{"compound": "Hf3ZrN3", "space_group": "No. 160", "method": "r2SCAN meta-GGA", "density of states within about 0.2 eV of the Fermi level [states/eV per atom]": 0.571}
{"compound": "LaYTl2S4", "space_group": "No. 10", "system": "+0.8% (001) biaxial strain", "method": "MS1", "volume [Å³ per atom]": 28.4}
{"compound": "Al4Se3SH4", "space_group": "No. 1", "method": "HSE06+D3(BJ)", "remark": "doubtful", "mean electron mass [electron masses]": 0.69}
{"compound": "η-Hf3N2", "space_group": "No. 166", "system": "P = 4.5 GPa", "method": "HSE06 hybrid DFT", "lowest optical phonon at the zone centre (negative if imaginary) [cm⁻¹]": 100.6}